Computed values

trigonal LaMnSbO6 (P312, no. 149) (at 9 gigapascals) was studied in r2SCAN meta-GGA, where its volume equals 12.5 Å³ per atom.